Simulation summary

| crystal | symmetry | case | method | result |
|---|---|---|---|---|
| AgCl6Mo | R-3 | tantalum-on-molybdenum substitution, 1/4 substitution | r2SCAN | density of states within about 0.4 eV of the Fermi level 0.303 states/eV per atom; spin polarisation near the Fermi level 96.64 %; net spin moment of the cell 3 μB; largest spin moment on one atom 0.963 μB |
| BiO3Sb | P21 | - | evGW@r²SCAN | calculated band gap 3.24 eV |